{"compound": "hexagonal Zr3Co2PtAl3 (10-10) surface", "space_group": "P-62m", "system": "d_slab = 6.0 Å", "method": "HSE03", "remark": "doubtful: it includes the strain energy of another functional's geometry", "specific surface energy [J/m²]": 2.22}
{"compound": "orthorhombic K2CuNbSe4 (010) surface", "space_group": "Fddd", "system": "d_slab = 10.0 Å", "method": "DFT (r2SCAN)", "specific surface energy [J/m²]": 0.25}
{"compound": "rhombohedral MnFe3Co3 (11-20) surface", "space_group": "R3m", "system": "d_slab = 3.7 Å", "method": "MEAM (force field)", "specific surface energy [J/m²]": 2.15}
{"compound": "trigonal ordered Hf0.75Ti0.25P (11-20) surface", "space_group": "P3m1", "system": "d_slab = 7.2 Å", "method": "rev-vdW-DF2", "remark": "doubtful: it includes the strain energy of another functional's geometry", "specific surface energy [J/m²]": 1.98}
{"compound": "inverse Heusler Mn2CoSb (110) surface", "system": "d_slab = 4.2 Å", "method": "SCAN+rVV10", "remark": "doubtful: it includes the strain energy of another functional's geometry", "specific surface energy [J/m²]": 1.11}
{"compound": "tetragonal In4GaNAs4 (100) surface", "space_group": "I-4", "system": "d_slab = 9.1 Å", "method": "DFT-PBEsol", "specific surface energy [J/m²]": 0.82}
{"compound": "rhombohedral MgHf2C (11-20) surface", "space_group": "R3m", "system": "d_slab = 6.5 Å", "method": "hybrid DFT (HSE06)", "remark": "doubtful: it includes the strain energy of another functional's geometry", "specific surface energy [J/m²]": 2.06}
{"compound": "hexagonal Sc3PtGa5 (10-10) surface", "space_group": "P-62m", "system": "d_slab = 11.4 Å", "method": "HSEsol", "remark": "doubtful: it includes the strain energy of another functional's geometry", "specific surface energy [J/m²]": 1.79}
{"compound": "orthorhombic Ti2NbIn (001) surface", "space_group": "Cmcm", "system": "d_slab = 9.4 Å", "method": "r²SCAN+SOC", "remark": "doubtful: it includes the strain energy of another functional's geometry", "specific surface energy [J/m²]": 1.92}
{"compound": "tetragonal BaNiSi (100) surface", "space_group": "P4/nmm", "system": "d_slab = 10.0 Å", "method": "r²SCAN+rVV10", "remark": "doubtful: it includes the strain energy of another functional's geometry", "specific surface energy [J/m²]": 0.92}
{"compound": "tetragonal BaCrS2 (100) surface", "space_group": "P4/nmm", "system": "d_slab = 6.8 Å", "method": "DFT (r2SCAN)", "remark": "doubtful: it includes the strain energy of another functional's geometry", "specific surface energy [J/m²]": 0.63}
{"compound": "hexagonal Ta4GaAlC2 (11-20) surface", "space_group": "P-6m2", "system": "d_slab = 7.7 Å", "method": "r²SCAN+D3(BJ)-ATM", "specific surface energy [J/m²]": 3.11}
{"compound": "Ba4PdAu", "space_group": "C2/c", "system": "(001) surface, 9.5 Å film", "method": "DFT-PBEsol", "specific surface energy [J/m²]": 0.36}
{"compound": "hexagonal PdNi5 (11-20) surface", "space_group": "P-6m2", "system": "d_slab = 6.3 Å", "method": "DFT (r2SCAN)", "specific surface energy [J/m²]": 1.96}
{"compound": "hexagonal Ti4SnBiN2 (11-20) surface", "space_group": "P-6m2", "system": "d_slab = 6.4 Å", "method": "hybrid DFT (HSE06)", "remark": "doubtful: it includes the strain energy of another functional's geometry", "specific surface energy [J/m²]": 1.35}
{"compound": "double perovskite La2NiTiO6 (010) surface", "system": "d_slab = 5.5 Å", "method": "DFT (r2SCAN)", "specific surface energy [J/m²]": 1.19}
{"compound": "tetragonal Mn5ZnGa2 (100) surface", "space_group": "I4/mmm", "system": "d_slab = 9.4 Å", "method": "DFT (r2SCAN)", "remark": "doubtful", "specific surface energy [J/m²]": 1.33}
{"compound": "cubic ScNbRuRh (110) surface", "space_group": "F-43m", "system": "d_slab = 8.9 Å", "method": "r²SCAN+D3(BJ)-ATM", "specific surface energy [J/m²]": 2.02}
{"compound": "tetragonal CuSn4 (101) surface", "space_group": "P4/nbm", "system": "d_slab = 4.3 Å", "method": "hybrid DFT (HSE06)", "remark": "doubtful: it includes the strain energy of another functional's geometry", "specific surface energy [J/m²]": 0.42}
{"compound": "tetragonal IrCo4 (101) surface", "space_group": "I4/mmm", "system": "d_slab = 7.6 Å", "method": "DFT (LDA)", "remark": "doubtful: it includes the strain energy of another functional's geometry", "specific surface energy [J/m²]": 3.45}
{"compound": "tetragonal La2Rh2Au (100) surface", "space_group": "P4/mbm", "system": "d_slab = 7.4 Å", "method": "hybrid DFT (HSE06)", "remark": "doubtful: it includes the strain energy of another functional's geometry", "specific surface energy [J/m²]": 1.11}
{"compound": "tetragonal CaLa (110) surface", "space_group": "P4/nmm", "system": "d_slab = 7.9 Å", "method": "WC", "remark": "doubtful: it includes the strain energy of another functional's geometry", "specific surface energy [J/m²]": 0.83}
{"compound": "cubic WIr3 (111) surface", "space_group": "Pm-3m", "system": "d_slab = 4.5 Å", "method": "WC", "remark": "doubtful: it includes the strain energy of another functional's geometry", "specific surface energy [J/m²]": 2.65}
{"compound": "trigonal Ca2PbBr6 (10-10) surface", "space_group": "P-31m", "system": "d_slab = 6.3 Å", "method": "hybrid DFT (HSE06)", "specific surface energy [J/m²]": 0.33}